At the PBEsol level, Ga<sub>4</sub>GeAs<sub>2</sub>Se [I-42m] shows a formation energy of -0.29 eV per atom.
According to GFN1-xTB (tight binding), GaAl<sub>2</sub>BAs<sub>4</sub> [R3m] (remark: without LO-TO splitting) has a highest zone-center phonon frequency of 598 cm⁻¹.
At the PBEsol level, InAlSb2 [P3m1] (-2.25% biaxial strain in the (0001) plane, other dimensions held) shows an energy relative to the unstrained cell of 12.41 meV/atom and a mean in-plane stress, positive in tension of -2.904 GPa.
At the HSE06 level, Hg3Zn4Se7 [R3] shows a lattice constant a of 11.03 Å, a lattice constant c of 10.22 Å, a density of 6.550 g/cm³, a mean distance to the nearest neighbour of 2.511 Å and a mean distance from Zn to its 4 nearest neighbours of 2.481 Å.
At the HSE06 level, Ti<sub>2</sub>Ge [P4/nmm] (remark: without LO-TO splitting) shows a highest zone-center phonon frequency of 379 cm⁻¹.
According to HSEsol+SOC, Zr<sub>4</sub>CdGa [I422] (ε_[110] = -2%, uniaxial) has a calculated band gap of 0.00 eV.
At the r2SCAN level, Cs<sub>4</sub>RbCuO<sub>2</sub>Te [P4/mmm] (at the lattice parameters of Cs<sub>4</sub>RbCuO<sub>2</sub>Se) (remark: without LO-TO splitting) shows a highest zone-center phonon frequency of 627 cm⁻¹.
According to r2SCAN, YRu2GeSi [I4mm] (+3% biaxial strain in the (001) plane) has a lattice constant a of 4.324 Å, a lattice constant c of 9.456 Å, a density of 7.360 g/cm³, a mean distance to the nearest neighbour of 2.556 Å, a shortest distance from Si to its first shell of neighbours of 2.382 Å and a longest distance from Si to its first shell of neighbours of 2.554 Å.
According to HISS, LaPdCuZn [R3m] has a volume of 20.5 Å³ per atom.
According to PBEsol, Zn<sub>4</sub>Si [I-42m] has a formation energy of 0.28 eV per atom.
At the HSE06 level, Nb<sub>3</sub>Au<sub>2</sub> [I4/mmm] (ε_[100] = +1.5%, uniaxial) (remark: without LO-TO splitting) shows a highest zone-center phonon frequency of 254 cm⁻¹.
At the PBEsol level, Ca<sub>2</sub>AuCuP<sub>2</sub> [P-6m2] (biaxial ε<sub>∥</sub> = -1%, (10-10) plane) shows a volume of 18.9 Å³ per atom.